Q: What does HSE give for a substitutional Er impurity at the Sn site in stannite copper cadmium tin sulphide (on 1 of 4 sublattice sites) (remark: doubtful)?
A: The net spin moment of the cell is 2.75 μB and the largest spin moment on one atom is 2.976 μB.